{"formula": "BeAg2SnS4", "sg": "I-42m", "xc": "SCAN", "remark": "doubtful: it includes the strain energy of another functional's geometry", "formation energy per atom [eV atom⁻¹]": -0.5}
{"formula": "lithium copper chloride (Li3CuCl4)", "sg": "R3m, rhombohedral", "xc": "GGA-PBEsol", "harmonic average of the effective mass of holes over crystal directions [mₑ]": 1.392, "Voigt–Reuss–Hill shear modulus [GPa]": 8.94, "Young's modulus (Voigt–Reuss–Hill average) [GPa]": 24.55, "elastic modulus C11 [GPa]": 49.80, "elastic modulus C12 [GPa]": 28.18}
{"formula": "barium niobium oxide (Ba2Nb2O7)", "sg": "C2/m, monoclinic", "case": "+3% uniaxial strain along [010]", "xc": "HSE", "calculated minimum direct band gap [eV]": 5.799}
{"formula": "Ga4AsPSb2", "sg": "I-4", "xc": "PET-OMat-S (machine-learned potential)", "isotropic aggregate VP [km/s]": 4.486, "transverse sound velocity vt of the polycrystalline aggregate [km/s]": 2.654, "Debye temperature from elastic constants [K]": 295.9}
{"formula": "Mg3Y3CuSi2", "sg": "P-62m", "xc": "GGA-PBEsol", "formation energy per atom [eV atom⁻¹]": -0.6}
{"formula": "intermetallic TiPt5", "sg": "Cmmm, orthorhombic", "xc": "PBEsol+SOC", "calculated band-gap energy [eV]": 0.0}
{"formula": "Cu3PS4 (copper thiophosphate)", "sg": "Pmn21, orthorhombic", "case": "+0.8% biaxial strain in the (001) plane", "xc": "GGA-PBEsol", "remark": "doubtful", "orientationally averaged electronic relative permittivity εr,∞": 10.28, "directionally averaged long-wavelength refractive index": 3.206}
{"formula": "intermetallic Cd3Pt6CoNi2", "sg": "C2/m, monoclinic", "xc": "GGA-PBEsol", "mass density [g/cm^3]": 15.75, "nearest-neighbor distance averaged over all atoms [Å]": 2.719, "lattice parameter a [Å]": 7.907, "cell length b [Å]": 7.581, "lattice constant c [Å]": 6.234, "cell angle beta (conventional cell) [deg]": 108.1}